{"formula": "fragmentation of adsorbed CH₃NCCH into CH₃N and CHC adspecies on Al-terminated RuAl(100)", "xc": "RPBE//rev-vdW-DF2", "activation barrier relative to the adsorbed reactant [eV]": 1.24}